Calculated properties

crystal, symmetry, method, spin wave stiffness [meV Å²], exchange stiffness [pJ/m]
Rh2NbIn, Fm-3m, r2SCAN, 437, 3.3
Sr2RuTaO6, Fm-3m, r2SCAN, 938, 3.0
Cu3MgFe2O8, R-3m, r2SCAN, 784, 11
AgReBr6, R-3, r2SCAN, 645, 2.4
Ba2ZnPtO6, Fm-3m, r2SCAN, 323, 1.9
Ti6Mo2Zn, C2/m, r2SCAN, 385, 3.5
cobalt ditelluride, Pa-3, r2SCAN, 1620, 9.8
CaPd3Rh4O12, Im-3, r2SCAN, 419, 1.7
Cu3RhO6, R3, r2SCAN, 783, 6.4
TlAg2PbF8, P2/m, r2SCAN, 142, 0.32
MgPdRh2O6, Cmmm, r2SCAN, 571, 3.5
NiSe4, P21/c, r2SCAN, 668, 1.2
Ba3YIr2O9, P-3m1, r2SCAN, 332, 1.9
Ti2W2Mn, I4/mmm, r2SCAN, 951, 8.9
MgRhTeO6, P-31c, r2SCAN, 333, 1.3
Ti3Mn2Ga3, P-62m, r2SCAN, 1690, 20
SrAgRu2O8, C2/m, r2SCAN, 144, 0.88
Zr2Mn3Ni, R-3m, r2SCAN, 453, 14
YTiCo4, F-43m, r2SCAN, 740, 13
Cs3NaCa2F9, P-3m1, r2SCAN, 475, 0.69
NbCoNiZn, F-43m, r2SCAN, 550, 8.5
NiRhCuZn, F-43m, r2SCAN, 411, 2.1
V2CoB2, P4/mbm, r2SCAN, 556, 12
Pd9PtAu2, P4/mmm, r2SCAN, 463, 3.0
Zr2AgAl3, R-3m, r2SCAN, 713, 4.1
4H-BaCrO3, P63/mmc, r2SCAN, 85, 1.1
iron monoboride, Cmcm, r2SCAN, 407, 19
Y5Zr4Co4, I4/m, r2SCAN, 675, 3.1
Ti3Mo3Ga2, R32, r2SCAN, 260, 0.44
Ba2InTcO6, Fm-3m, r2SCAN, 381, 2.2